Simulation summary

Si$_{40}$O$_{40}$N$_{18}$C$_{10}$H$_{14}$ model of amorphous SiOCN with 11 at.% hydrogen, reaction Si-C + H2O → Si-OH + H-C of one molecule with one Si-C bond, at one 1.86 Å bond picked as typical, with the attacked Si bonded to 2 O, 1 N and 1 C, and the leaving C to 2 H and 2 Si at angles of 109°, 110° and 112° to the bond, in the product by r2SCAN+rVV10 (remark: the glass is a bond-switching model) => attacked-Si Bader charge 3.20 e, partial charge (Bader) on the leaving C -0.76 e, AIM charge on the oxygen atom from the reactant molecule -1.48 e, net atomic charge of the transferred H from Bader analysis 0.10 e
Ru(0001) (clean surface), C atom (in CH3; bonded to 3 H, and to 3 Ru of the surface) of reacted AlHMe2 (split into CH4Al (on Ru) and CH3 (on Ru)), at a coverage of 0.99/nm² by PBEsol ΔSCF on r2SCAN+rVV10 geometries (remark: not checked against measurements; other products may be lower) => core-level C 1s binding-energy shift (relative to C bonded to 3 H and Al in gaseous AlHMe2, after adding the adsorbate-free surface's work function) -0.36 eV
pair of neutral Be and In atoms in vacuum, classical trajectories on the repulsive branch of the lowest potential curve found, Be impinging on stationary In, laboratory impact energy by scalar-relativistic r2SCAN (remark: not checked against measurements) => nuclear stopping cross section at 108 eV 35.2 eV Å², nuclear stopping cross section at 324 eV 58.1 eV Å², nuclear stopping cross section at 1078 eV 84.3 eV Å², nuclear stopping cross section at 3235 eV 105 eV Å²
a-InGaZnO (In:Ga:Zn = 1:3:6), Zn atom (neighbours O at 1.90, 1.93, 1.99 and 2.17 Å; nearest metal Zn at 3.04 Å; 4.34 Å from the defect) at an O vacancy (charge +1; the missing O was bonded to 2 Ga and 1 Zn; nearest metals Ga at 1.8 Å, Zn at 2.2 Å, Ga at 2.3 Å, Zn at 3.1 Å and Ga at 3.1 Å) by LAK on r2SCAN geometries (remark: not checked against measurements; a learned potential made the glass; it may ionize in a larger cell; the isotropic part lacks core polarization; this form is never the stable one in HSE06) => Fermi contact term a$_{iso}$ for ⁶⁷Zn 14.1 MHz, principal ⁶⁷Zn hyperfine coupling constant of smallest magnitude 13.3 MHz, intermediate-magnitude principal value of the ⁶⁷Zn hyperfine tensor 13.8 MHz, ⁶⁷Zn hyperfine principal value (largest in magnitude) 15.4 MHz
short-circuited Ir(001)/Hf$_{0.5}$Zr$_{0.5}$O$_{2}$(001)/Ir(001) capacitor with the film in the ferroelectric Pca2_1 phase, 8 cation layers thick, ordered alloy, fcc Ir strained to match the film, abrupt interfaces, single domain, polarization relative to cubic fluorite by r2SCAN+rVV10 (remark: not checked against measurements) => minimum in-plane principal strain applied to the electrode to match the film (positive for tension) -7.4 %, highest eigenvalue of the in-plane strain tensor of the electrode matched to the film (tension positive) -3.6 %
SiOCH model surface of methylated a-SiO$_{2}$ (2.8 Si-CH$_{3}$/nm², 1.4 OH/nm²), (diisopropylamino)silane adsorbed, supercell area of 1.45 nm² by transition-state theory on r2SCAN+rVV10 (remark: not checked against measurements; one patch of a glass that a learned potential made; the slab may have a lower form) => Arrhenius parameter E$_{a}$ of molecular desorption at 250 °C 0.66 eV, log10 of the prefactor of molecular desorption in s⁻¹ at 250 °C 18.7, log10 k$_{des}$ (k$_{des}$ in s⁻¹) for desorption of the intact molecule at 150 °C 10.8, log10 k$_{des}$ (k$_{des}$ in s⁻¹) for desorption of the intact molecule at 250 °C 12.4
a-HfO$_{2}$ sandwiched between two Ru(0001) electrodes, interface number 1 by LAK (remark: one small model of the interface; the same calculation in HSE06 failed its lab check on electron barriers) => p-type SBH, E$_{F}$ − E$_{VBM}$(oxide) 2.66 eV
amorphous In2O3, In atom (bonded to 5 O; 3.73 Å from the defect) at an O vacancy holding two H (charge 0; as two H on metals; the missing O was bonded to 4 In; nearest metals In at 1.8 Å, In at 2.4 Å, In at 2.5 Å, In at 3.1 Å and In at 3.7 Å) by r2SCAN (remark: such values missed their lab check, which had only other elements; a learned potential made the glass; the sign means little, as η is near 1) => ¹¹⁵In quadrupolar coupling constant C_Q 156 MHz, asymmetry parameter η of the electric field gradient tensor 0.94
Cd-doped GaAs (F-43m, 8.1×10²⁰ cm⁻³, 3.7% of Ga sites substituted), periodic neutral impurities, r2SCAN lattice of the undoped host, spin-orbit coupling neglected by HSE06 on r2SCAN geometries (remark: this method missed its lab check) => increase in the optical gap ΔE$_{g}$,opt 0.355 eV, hole conductivity effective mass 0.415 m_0, ħω_p 1.65 eV
transition state for gas-phase ligand exchange between MoO$_{2}$Cl$_{2}$ and SiH(CH$_{3}$)$_{3}$ to give MoH(O)$_{2}$Cl and SiCl(CH$_{3}$)$_{3}$, reaction path with 2S+1 = 1 by ωB97X-D3(BJ) => imaginary frequency ν‡ (absolute value) 175 1/cm, r(Mo–Si) for the extra bond linking the two reactants 3.22 Å, Mo-Si MBO (additional reactant–reactant bond) 0.18, net charge of the first reactant fragment from Hirshfeld population analysis -0.16 e
hydroxylated rutile SnO$_{2}$(110) with 4.7 terminal OH and 4.7 bridging OH per nm², reaction O-Sn(NMe2)3* + H2O → O-Sn(NMe2)2(OH)* + HNMe2 (co-reactant's ligand exchange; following O-H* + Sn(NMe2)4 → O-Sn(NMe2)3* + HNMe2; the grafted Sn is bonded to one O and one OH of the surface), surface supercell of 1.29 nm² by HSE06-D3(BJ)//r2SCAN+rVV10 (remark: not checked against measurements; sensitive to the slab's thickness) => precursor-state adsorption energy before reaction (negative = bound) -0.75 eV, E(separated products, best site found) − E(separated reactants) -0.51 eV, reaction energy to the adsorbed product state, referenced to the separated reactants, before desorption -0.23 eV
gaseous NbF4(NHMe), name: tetrafluoro(methylamido)niobium by B2GP-PLYP-D3(BJ)//ωB97X-D3(BJ) (remark: not checked against measurements) => IP_vert 10.43 eV, vertical electron affinity EA_v 0.92 eV, adiabatic electron affinity (EA_a) 1.54 eV, vertical detachment energy (VDE) of the anion 2.03 eV